Computed values

Calculations on a substitutional yttrium impurity at the tin site in ilmenite CdSnO3 (#148) (1 in 8) with HSE06 hybrid DFT yield a substitution energy E_sub of -1.8 eV.
With r2SCAN+rVV10, we obtain for a substitutional nickel impurity at the palladium site (next to 6 Sn and 3 Y) in YPdSn (#157) (1 in 9) a substitution energy E_sub of 0.7 eV.
Calculations on a substitutional aluminum impurity at the tin site (next to 4 S and 2 Se) in Hf2Sn2S7Se (#6) (1 in 4) with rVV10 yield a substitution energy E_sub of -0.9 eV.
Calculations on a substitutional titanium impurity at the tantalum site in rock salt TaC (#225) (1 in 27) with HSE06 hybrid DFT yield a substitution energy E_sub of -1.0 eV.
Calculations on a substitutional indium impurity at the magnesium site (site 2 of 4) in Mg4Cd4Se5Te3 (#6) (1 in 8) with GGA-PBEsol yield a substitution energy E_sub of 2.1 eV.
With GGA-PBEsol, we obtain for a substitutional niobium impurity at the neptunium site in YNpSb2 (#123) (1 in 8) a substitution energy E_sub of 0.5 eV.
With r2SCAN meta-GGA, we obtain for a substitutional technetium impurity at the rhenium site in tetragonal Ba2CaReO6 (1 in 4) (remark: doubtful) a substitution energy E_sub of 0.8 eV.
Calculations on Br substituting for S (next to 1 Hf) in Ba2HfOS3 (Immm) (1 in 15) with r2SCAN+rVV10 (remark: doubtful: it includes the strain energy of another functional's geometry) yield a substitution energy E_sub of 0.4 eV.